DFT results

Calculations on GeSi3 (space group #8) (uniaxially strained by -1% along [001]) with PBE0 yield a calculated Eg (direct) of 1.657 eV.
With WC, we obtain for a 2D form of MoSeTe (strained -2.4% along both in-plane axes) a calculated Eg (direct) of 1.623 eV.